formula  space group  case  theory  remark  closest Al···Al contact [angstrom]  closest Al···Co contact [angstrom]  closest Co···Co contact [angstrom]
CoAl  Pm-3m  atomic site-swapping disorder, long-range order parameter S = 0.75 (S = 1 fully ordered, S = 0 fully random), ferromagnetic starting moments  DFT (PBEsol)  from only two cells  2.47  2.33  2.33